Calculated properties

* LaPtSi3 [I4mm]: r2SCAN with the coupling to phonons linear specific heat coefficient at the r2SCAN level 4.17 mJ/(mol K²)